At the r2SCAN+rVV10 level, the (10-10) facet of hexagonal GST-225 (terminated by half a plane of Ge₂Te, with SbTe₂ beneath) shows an outward relaxation of surface Te atoms relative to the slab center of 0.07 Å.
At the DFT (r2SCAN) level, the (110) facet of Rh₅VMg₂B₂ [P4/mbm, tetragonal] (terminated by half a plane of V, with MgRh₂ beneath) shows a site-projected magnetic moment of the outermost V atoms of 2.12 μB.
According to DFT (r2SCAN), the V_O–S_O pair in beta-gallia (remark: S_O–v_O(+6) may not be converged; the host may rearrange around S_O–v_O(+6); S_O(+4) may not be converged; the host may rearrange around S_O(+4)) has an association energy (S_O⁴⁺ + V_O²⁺ ⇌ (S_O–V_O)⁶⁺, positive means attraction) of -1.84 eV.
According to r2SCAN with HSE06 band edges, Mg_Sr in MgSrSi [Pnma, orthorhombic] (optimal growth conditions for forming the defect) has a defect formation enthalpy with the Fermi energy at midgap of 0.63 eV.